DFT results

* amorphous GaZnO_x (Ga/Zn = 1/5), Zn atom (bonded to 4 O at 1.93 to 2.09 Å), quenched structure 7, no defects: LAK on r2SCAN geometries (remark: such values missed their lab check; a learned potential made the glass) quadrupole coupling C_Q of ⁶⁷Zn -18.4 MHz
* amorphous Ga-Zn oxide (Ga:Zn = 1:1), Zn atom (bonded to 4 O; 4.00 Å from the defect) at an O vacancy (charge 0; the missing O was bonded to 2 Ga and 1 Zn; nearest metals Ga at 1.5 Å, Ga at 1.6 Å, Zn at 2.3 Å, Zn at 3.3 Å and Ga at 3.6 Å): DFT-r2SCAN (remark: such values missed their lab check; a learned potential made the glass) quadrupole coupling C_Q of ⁶⁷Zn -22.1 MHz, field-gradient asymmetry η 0.52
* amorphous GaZnO_x (Ga/Zn = 2/1), Zn atom (bonded to 4 O; 3.09 Å from the defect) at interstitial H (charge -1; as H on metal; nearest metals Zn at 1.6 Å, Ga at 1.8 Å, Ga at 2.9 Å, Zn at 3.1 Å and Zn at 3.2 Å): HSE06 on r2SCAN geometries (remark: such values missed their lab check; a learned potential made the glass; usually not the lowest form at this charge; the sign means little, as η is near 1) quadrupole coupling C_Q of ⁶⁷Zn -19.7 MHz
* a-InGaZnO (In:Ga:Zn = 2:1:1), Zn atom (bonded to 4 O; to 5 O without the defect; 2.92 Å from the defect) at an O vacancy (charge +2; the missing O was bonded to 3 In and 1 Zn; nearest metals In at 2.2 Å, In at 2.4 Å, In at 2.4 Å, Zn at 2.9 Å and Ga at 3.5 Å): LAK on r2SCAN geometries (remark: such values missed their lab check; a learned potential made the glass; includes a lasting rearrangement of the glass) quadrupole coupling C_Q of ⁶⁷Zn 12.7 MHz
* a-InGaZnO (In:Ga:Zn = 5:1:3), Zn atom (neighbours O at 2.08, 2.09, 2.13, 2.27 and 2.33 Å; H at 1.73 Å; nearest metal In at 2.88 Å; 1.73 Å from the defect) at two interstitial H from a split H2 (charge 0; as one H on metal and a hydroxyl; the metals nearest to either H are Zn at 1.7 Å, Zn at 2.0 Å, In at 2.5 Å, In at 2.6 Å and In at 2.6 Å): LAK on r2SCAN geometries (remark: such values missed their lab check; a learned potential made the glass) quadrupole coupling C_Q of ⁶⁷Zn -13.0 MHz, field-gradient asymmetry η 0.28
* a-InGaZnO (In:Ga:Zn = 1:1:2), Zn atom (bonded to 4 O; 2.84 Å from the defect) at an O vacancy with one H 3.4 Å away (charge -1; as H on metal; the missing O was bonded to 1 Ga and 3 Zn; the metals nearest to the vacant site are Zn at 1.5 Å, Ga at 1.6 Å, Zn at 2.8 Å, Zn at 3.3 Å and Zn at 3.4 Å): DFT-r2SCAN (remark: such values missed their lab check; a learned potential made the glass; metals trap two of the electrons, and in HSE06 such forms are almost never as stable as charge +1) quadrupole coupling C_Q of ⁶⁷Zn 18.4 MHz, field-gradient asymmetry η 0.17
* amorphous InZnO_x (In/Zn = 1/5), Zn atom (bonded to 4 O; 3.84 Å from the defect) at an O vacancy (charge 0; the missing O was bonded to 4 Zn; nearest metals Zn at 1.7 Å, Zn at 1.7 Å, Zn at 1.8 Å, Zn at 2.4 Å and Zn at 3.2 Å): HSE06 on r2SCAN geometries (remark: such values missed their lab check; a learned potential made the glass) quadrupole coupling C_Q of ⁶⁷Zn -25.2 MHz
* amorphous InZnO_x (In/Zn = 5/1), Zn atom (bonded to 4 O; 2.74 Å from the defect) at an O vacancy holding two H (charge +2; as one H on metal and a hydroxyl; the missing O was bonded to 2 In and 1 Zn; nearest metals Zn at 1.9 Å, In at 2.3 Å, In at 2.5 Å, Zn at 2.7 Å and In at 3.4 Å): HSE06 on r2SCAN geometries (remark: such values missed their lab check; a learned potential made the glass) quadrupole coupling C_Q of ⁶⁷Zn 17.4 MHz